Computed values

LDA gives Cu<sub>2</sub>RuTi<sub>2</sub> [I4/mmm] a net magnetization of 0.00 μB/atom.